Compound; Space group; Functional; Result; experimental value
calcite-type AlBO3; -; AFQMC on cohesion (against r2SCAN); correction by AFQMC to the cohesive energy -0.02 eV per atom; -
NaLiPdSe2; Cmc21; r2SCAN+rVV10; "shear modulus 17 GPa; Young's modulus 46 GPa"; -
Co3 In2 Rh1 Ti2; P-4m2; r2SCAN; formation energy -0.4 eV per atom; -
Cu1 Fe2 Ni1; P4/mmm; r2SCAN; volume 11 Å³ per atom; -
B3 Nb2 Rh2; Cmcm; r2SCAN; "density 8.87 g/cm³; energy above competing phases 131 meV/atom; cohesive energy 6.60 eV/atom; states at Fermi level 0.45 per eV per atom"; -
Ga3Ge2; P21/m; r2SCAN; magnetic moment 0.0 μB per atom; -
Ca1 F2; Pnma; r2SCAN; "density 3.52 g/cm³; energy above competing phases 35 meV/atom; cohesive energy 5.49 eV/atom"; "Ca1 F2 (Fm-3m): cohesive energy = 370.6 kcal/mol; Ca1 F2 (fluorite, Fm-3m): density = 3.2 g/cm³ (colorless)"
Cu3AlO6; R3; r2SCAN; volume 9 Å³ per atom; -